DFT results

TlAgCd2S4 in Pmn21 was studied in r²SCAN+rVV10, where its magnetic moment equals 0.00 μB per atom. LiNbO₅Si in Cmme was studied in PBEsol, where its magnetic moment equals 0.00 μB per atom. N₈Si₅Sr₂ in Pnma was studied in r²SCAN+rVV10, where its magnetic moment equals 0.00 μB per atom. Within r²SCAN+rVV10, ordered InSe₀.₅S₀.₅ in P3m1 is found to have a magnetic moment of 0.00 μB per atom. Within r²SCAN+rVV10, NaAgNi2V2O8 in P21/m is found to have a magnetic moment of 0.00 μB per atom. wurtzite-derived Mg2SbN3 in Cmc21 was studied in r2SCAN, where its magnetic moment equals 0.00 μB per atom. Within r2SCAN, Re₃RuTi₅ in P3m1 (remark: the magnetic order is undecided) is found to have a magnetic moment of 0.00 μB per atom. ZrVSi in P4/nmm was studied in r2SCAN (remark: the magnetic order is undecided), where its magnetic moment equals 0.00 μB per atom.